DFT results

With PBEsol, we obtain for Y2Sc2CSn2 (I4/mmm) a lowest optical phonon at the zone centre (negative if imaginary) of 87.36 cm⁻¹.
Calculations on Ba3Ca3Bi2SbH3 (R32) (at 8 GPa) with MACE-MPA-0 (machine-learned potential) yield a lowest optical phonon at the zone centre (negative if imaginary) of 38.55 cm⁻¹.
With PBEsol, we obtain for BaAl2Si2 (P-3m1) a lowest optical phonon at the zone centre (negative if imaginary) of 86.67 cm⁻¹.
With PBEsol, we obtain for Sr2In3Sn (Cm) a lowest optical phonon at the zone centre (negative if imaginary) of 44.81 cm⁻¹, an electron-phonon coupling constant λ of 0.546 and an electrons' mean free path at 300 K of 4.593 nm.
Experimentally, unstrained Se (P3121) has a thermal conductivity of 2.04 W/(m K) (300 K). Experimentally, unstrained Se (gray, P3121) has a thermal conductivity of 1.31 W/(m K) (in the basal plane, 300 K) and a thermal conductivity of 4.52 W/(m K) (along c, 300 K). With r²SCAN+D3(BJ), we obtain for trigonal Se (P3121) (-3% biaxial strain in the (10-10) plane) a lowest optical phonon at the zone centre (negative if imaginary) of 109.3 cm⁻¹, a mean lattice thermal conductivity at 300 K of 1.665 W/(m K), a lattice thermal conductivity across the c axis at 300 K of 0.820 W/(m K), a lattice thermal conductivity along the c axis at 300 K of 3.354 W/(m K) and a mean lattice thermal conductivity at 300 K with a single isotope of each element of 1.688 W/(m K).
Calculations on Ge3Si6C (Cm) (+3% uniaxial strain along [001], other dimensions held) with r2SCAN yield a lowest optical phonon at the zone centre (negative if imaginary) of 106.0 cm⁻¹.
Calculations on NbMo2C (Cmcm) (on the lattice of NbV2C) with PBEsol yield a lowest optical phonon at the zone centre (negative if imaginary) of 171.0 cm⁻¹.
As measured, KN3 (I4/mcm) has an electronic permittivity of 2.3 and a size of the birefringence of 0.14 (at 589 nm, approximate value). With PBEsol, we obtain for tetragonal KN3 a lowest optical phonon at the zone centre (negative if imaginary) of 93.18 cm⁻¹, a mean electronic relative permittivity of 2.602, a long-wavelength refractive index (mean over directions) of 1.613 and a birefringence (extraordinary less ordinary index) of -0.238.
With HSE06+D3, we obtain for CdI2-type SiS2 (+1% uniaxial strain along [11-20]) a lowest optical phonon at the zone centre (negative if imaginary) of 240.0 cm⁻¹.
Calculations on Ru4NiPd3Si4 (I-42m) with PET-OMat-S (machine-learned potential) yield a lowest optical phonon at the zone centre (negative if imaginary) of 48.30 cm⁻¹.
With PBEsol, we obtain for InTaO4 (Cmmm) a lowest optical phonon at the zone centre (negative if imaginary) of 38.54 cm⁻¹.
Calculations on MnCo (Pmma) with optB88-vdW yield a lowest optical phonon at the zone centre (negative if imaginary) of 137.8 cm⁻¹.
Calculations on Nb2CrMn (Fm-3m) (+2% uniaxial strain along [001]) with HSE06 yield a lowest optical phonon at the zone centre (negative if imaginary) of 220.9 cm⁻¹.
With r2SCAN, we obtain for La4Ti3O12 (R-3) (+2.25% biaxial strain in the (0001) plane, other dimensions held) a lowest optical phonon at the zone centre (negative if imaginary) of 53.04 cm⁻¹, a mean electronic relative permittivity of 5.454, a long-wavelength refractive index (mean over directions) of 2.335 and a birefringence (extraordinary less ordinary index) of -0.177.
With N12, we obtain for Cu2ZnTiS4 (I-42m) a lowest optical phonon at the zone centre (negative if imaginary) of 82.49 cm⁻¹.
Calculations on Ga2Al5As5P2 (R3m) with PBEsol yield a lowest optical phonon at the zone centre (negative if imaginary) of 39.96 cm⁻¹, a mean lattice thermal conductivity at 300 K of 46.34 W/(m K), a lattice thermal conductivity across the c axis at 300 K of 49.85 W/(m K), a lattice thermal conductivity along the c axis at 300 K of 39.32 W/(m K) and a mean lattice thermal conductivity at 300 K with a single isotope of each element of 46.84 W/(m K).
Calculations on ZrRhNiCu (Pmmm) (+1.5% uniaxial strain along [001]) with r2SCAN yield a lowest optical phonon at the zone centre (negative if imaginary) of 149.4 cm⁻¹.
With EAM (force field), we obtain for L12 TiPt3 a lowest optical phonon at the zone centre (negative if imaginary) of 92.19 cm⁻¹.
With HSE06, we obtain for YLuNb2O8 (Cm) a lowest optical phonon at the zone centre (negative if imaginary) of -31.05 cm⁻¹.
Calculations on MgZn2P2 (P-3m1) with PBEsol yield a lowest optical phonon at the zone centre (negative if imaginary) of 97.20 cm⁻¹, a mean lattice thermal conductivity at 300 K of 3.928 W/(m K), a lattice thermal conductivity across the c axis at 300 K of 4.338 W/(m K), a lattice thermal conductivity along the c axis at 300 K of 3.107 W/(m K) and a mean lattice thermal conductivity at 300 K with a single isotope of each element of 3.983 W/(m K).
With SevenNet-0 (machine-learned potential), we obtain for SrPdO3 (P63mc) a lowest optical phonon at the zone centre (negative if imaginary) of -131.5 cm⁻¹.
Calculations on Ga5P4Sb (Imm2) with PBEsol yield a lowest optical phonon at the zone centre (negative if imaginary) of 54.39 cm⁻¹.
With HSE06, we obtain for CaMg2Hg2 (I4/mmm) a lowest optical phonon at the zone centre (negative if imaginary) of 48.42 cm⁻¹.
Calculations on ZrTi3S8 (R-3m) (at 6 GPa) with r2SCAN (remark: doubtful) yield a lowest optical phonon at the zone centre (negative if imaginary) of 33.50 cm⁻¹.